Simulation summary

Boltzmann transport at a constant relaxation time (r²SCAN's bands fitted to HSE06's, with spin-orbit coupling) run on Sr4PtAs2 (space group I-42d), temperature: 600, bands: hse06, doping: 19 finished: Seebeck coefficient at 600 K and an electron concentration of 10¹⁹ cm⁻³ in the constant relaxation time approximation = -497 μV K⁻¹, electron inertial (conductivity) effective mass at 600 K for n = 10¹⁹ cm⁻³ = 0.94 m0, Nv*K* for 10¹⁹ electrons/cm³ at T = 600 K = 4.1, peak thermoelectric power factor (PF) for electrons at 600 K with a constant relaxation time of 10 fs = 35.7 μW/(cm K²), peak thermoelectric power factor (PF) for electrons along the most favorable axis at 600 K with a constant relaxation time of 10 fs = 81.3 μW/(cm K²), n-type PF_best/PF_worst at 600 K and the optimal doping for the best axis = 6.3
a photodiode's simulation (drift-diffusion, with HSE06's gap and AMSET on r²SCAN's bands) run on monoclinic As₂O₅ (space group P2₁/c, No. 14) finished: photodiode cut-off frequency = 17.21 GHz, bandwidth × quantum efficiency = 17.21 GHz, saturation current density J_sat = 1588.0 A/cm², QE (λ = 213 nm) = 100 %
r2SCAN run on Co2FeGa (space group Fm-3m), (210) surface finished: E_vac − EF = 4.3 eV
r2SCAN run on triclinic ordered Zr₀.₅Ti₀.₅Ta₂O₄N₂ (space group P-1, No. 2), gap: own, wavelength: 589, thickness: 500 finished: calculated energy of the absorption threshold above the fundamental gap = 0.25 eV, calculated Kane energy EP of the lowest direct interband transition = 0.15 eV, RI at 589 nm = 2.68, double refraction for 589 nm light = 0.140
r²SCAN+rVV10 run on monoclinic Tl₂Hg₂ZnS₄ (thallium mercury zinc sulfide) (space group C2/c, No. 15) finished: mass density = 7.62 g/cc, cohesion energy = 2.71 eV/atom
r2SCAN run on Co2Al2Si (space group P-3m1) finished: volume = 13 A^3/atom
HSE06 run on LiCuTiO3 (space group R3c) finished: calculated band gap = 2.9 eV
r²SCAN+U run on orthorhombic MnPdO₄ (manganese palladium oxide) (space group Fdd2, No. 43) finished: decomposition energy ΔEd (compound minus competing phases) = 23 meV atom⁻¹
r²SCAN+rVV10 run on rhombohedral CsPaI₆ (cesium protactinium iodide) (space group R-3m, No. 166) finished: E_f = -1.3 eV/atom
r2SCAN run on cubic V₆IrSi (vanadium iridium silicide) (space group Pm-3, No. 200), (321) surface finished: E_vac − EF = 4.0 eV
Boltzmann equation in PET-OMat, on a structure that the potential relaxed and DFT didn't run on rhombohedral MgMnAl₂O₆ (magnesium manganese aluminum oxide) (space group R3, No. 146), temperature: 300 (remark: without scattering by spins) finished: BTE-calculated LTC along the b axis at 300 K using a machine-learning force field (MLFF) = 18.66 W/m-K, c-axis lattice thermal conductivity at 300 K from the Boltzmann transport equation with a machine-learned potential = 21.06 W/m-K
r2SCAN run on MgPdSn (space group Pnma), (100) surface finished: surface energy σ = 0.9 J m⁻²
r2SCAN run on monoclinic Gd₂MgSiO₆ (space group P2₁/c, No. 14), temperature: 300 finished: relative weight of four-phonon processes in the scattering of heat-conducting phonons at 300 K (r2SCAN Boltzmann transport) = 4.1 %, MFP below which phonons contribute 50% of κ_lat at 300 K (r²SCAN, BTE) = 88.2 nm
r²SCAN+rVV10 run on hexagonal MgTe (magnesium telluride) (space group P6₄22, No. 181) finished: compression modulus = 43 GPa
HSE06+D3 run on cubic RuO₄ (ruthenium oxide) (space group P-43n, No. 218) finished: net spin moment = 0.0 μB/atom
r²SCAN+rVV10 run on LaInSe2 (space group Amm2), (111) surface (remark: may be polar) finished: surface energy σ = 0.7 J m⁻²
r2SCAN run on cubic LiBiSe₂ (lithium bismuth selenide) (space group Fd-3m, No. 227), (100) surface finished: ionization potential (IP) = 5.0 eV
r2SCAN run on tetragonal NaBa₂SrTi₂Ta₂O₁₂ (space group P-4m2, No. 115) finished: decomposition energy ΔEd (compound minus competing phases) = 12 meV atom⁻¹, density of states at the Fermi level = 0.20 per eV per atom
an independent-particle absorption spectrum (r²SCAN, shifted to HSE06's gap) run on orthorhombic TlYSiO₄ (space group Pnma, No. 62) finished: calculated energy of the absorption threshold above the fundamental gap = 0.02 eV, double refraction for 589 nm light = 0.022, RI at 589 nm = 2.10
r2SCAN run on rock-salt LaP finished: E_f = -1.8 eV/atom [observed: formation enthalpy = -72.2 kcal/mol (NaCl type)]
r²SCAN+rVV10 run on hexagonal CsRhTe₂ (cesium rhodium telluride) (space group P6₃/mmc, No. 194) finished: net spin moment = 0.0 μB/atom
r2SCAN run on orthorhombic La₃AlO₆ (lanthanum aluminum oxide) (space group Cmc2₁, No. 36) finished: proportion of the positive part of the thermal expansion coefficient α at 300 K cancelled by phonons with Grüneisen parameter γ < 0, from the r2SCAN functional = 0.00 %, αV/3 at 300 K (r2SCAN, full QHA) = 9.7 ×10⁻⁶ K⁻¹
r2SCAN run on monoclinic Cs₂RbSrSiS₄I (space group P2₁/c, No. 14), temperature: 300 finished: r2SCAN Boltzmann-transport lattice thermal conductivity κl along the best-conducting direction at 300 K = 0.30 W/m-K, directionally averaged lattice thermal conductivity κl at 300 K for a monoisotopic composition (Peierls–Boltzmann equation, r2SCAN) = 0.28 W/m-K, relative weight of four-phonon processes in the scattering of heat-conducting phonons at 300 K (r2SCAN Boltzmann transport) = 20.5 %, MFP below which phonons contribute 50% of κ_lat at 300 K (r²SCAN, BTE) = 6.9 nm, r2SCAN phonon thermal conductivity in the a direction at 300 K from Boltzmann transport theory = 0.22 W/m-K, κph(300 K) parallel to b from the Peierls–Boltzmann equation at the r²SCAN level = 0.30 W/m-K
HSE06 run on monoclinic ScHO (space group P2₁/c, No. 14) finished: net spin moment = 0.0 μB/atom
r2SCAN run on PtSnO4 (space group Pnma), temperature: 300 finished: directionally averaged lattice thermal conductivity κl at 300 K for a monoisotopic composition (Peierls–Boltzmann equation, r2SCAN) = 30.84 W/m-K, relative weight of four-phonon processes in the scattering of heat-conducting phonons at 300 K (r2SCAN Boltzmann transport) = 4.0 %, MFP below which phonons contribute 50% of κ_lat at 300 K (r²SCAN, BTE) = 74.8 nm
HSE06+D3 run on orthorhombic Cs₃AgZnGaSb₃ (space group Pmn2₁, No. 31) finished: calculated band gap = 0.0 eV
r2SCAN run on monoclinic Be₅Al₆O₁₄ (beryllium aluminum oxide) (space group P2₁, No. 4) finished: E_f = -3.1 eV/atom
r²SCAN+rVV10 run on trigonal CaAs₂O₆ (space group P-31m, No. 162) finished: net spin moment = 0.0 μB/atom
HSE06, on the structure from r²SCAN+U run on copper metaborate CuB₂O₄ finished: clamped-ion dielectric permittivity ε(∞) = 3.15
HSE06 run on MgZnTi2O6 (space group R3) finished: net spin moment = 0.0 μB/atom
r2SCAN run on orthorhombic Y-Ni-Zn compound Y₄Ni₃Zn (space group Pmm2, No. 25) finished: net spin moment = 0.0 μB/atom
HSE06 run on tetragonal ZnSb₂ (zinc antimonide) (space group P4₁2₁2, No. 92) finished: E_f = -0.1 eV/atom